DFT results

Within r2SCAN+rVV10, the band of the Ge-C stretch of CH3 bonded to Ge (one mode per cell) at the reacting site before the step CH3* + H* → CH4(g) (at two bonded surface atoms (Ge-CH3 and Ge-H)) on otherwise H-terminated Si(110) (1.3 nm² cell) (remark: not checked against measurements) is found to have an absolute IR intensity A per cell (E-field perpendicular to the surface) of 2.2 km/mol. The reaction Ag* + Cl* + C2H6(g) → Ag vacancy + Ag(C2H5)(g) + HCl(g) at a top Ag atom (originally bonded to 4 Cl) on AgCl(100) (1.81 nm² cell) was studied in ωB97M-V//r2SCAN+rVV10 (remark: r2SCAN+rVV10 missed its lab check on which materials etch; the whole slab distorted, so it may not be the real surface), where its energy change of the overall reaction per etched atom equals 4.88 eV.